DFT results

Q: What does r²SCAN+rVV10 give for the reaction Y* + F* + HCl(g) → YCl* + HF(g) at the added Y atom (originally bonded to 6 F) on YF3(010) with one added YF3 unit (1.66 nm² cell) (remark: not checked against measurements)?
A: The ligand-uptake reaction energy is 0.03 eV.